First-principles data

Calculations on orthorhombic NbRuIrCo (Pmmm, orthorhombic) with r²SCAN yield a lattice constant a of 3.763 Å, a lattice constant b of 3.793 Å, a lattice constant c of 3.854 Å, a density of 13.44 g/cm³, a mean distance to the nearest neighbour of 2.672 Å and a shortest distance from Nb to its first shell of neighbours of 2.672 Å.
With r²SCAN, we obtain for stannite Cu₂CdGeSe₄ (under biaxial strain of -3.6% in the (001) plane) a lattice constant a of 5.566 Å, a lattice constant c of 11.61 Å, a density of 5.798 g/cm³, a mean distance to the nearest neighbour of 2.420 Å, a shortest distance from Se to its first shell of neighbours of 2.390 Å and a longest distance from Se to its first shell of neighbours of 2.621 Å. Measurements on unstrained Cu2CdGeSe4 (stannite, I-42m) find a = 5.749, c = 11.056 Å (300 K) and a density of 5.707 g/cm³ (300 K, X-ray).
Calculations on Ga2Al5As2Sb5 (R3m) with r²SCAN yield a lattice constant a of 4.260 Å, a lattice constant c of 73.13 Å, a density of 4.477 g/cm³ and a mean distance to the nearest neighbour of 2.576 Å.
Calculations on monoclinic KNaAg₂C₄N₄ (P2/m, monoclinic) (at p = 4 GPa) with GGA-PBEsol yield a lattice constant a of 6.338 Å, a lattice constant b of 3.428 Å, a lattice constant c of 8.563 Å, a density of 3.422 g/cm³, a mean distance to the nearest neighbour of 1.531 Å and a shortest distance from Ag to its first shell of neighbours of 2.006 Å.